Simulation summary

U-Al compound U₂Al (C2/m, no. 12), (111̄) surface plane; r²SCAN; surface energy 1.41 J/m²
CaPbTe₂ (calcium lead telluride) (R3̄m, no. 166), (101̄4) surface plane; r2SCAN+rVV10; ionization potential 4.65 eV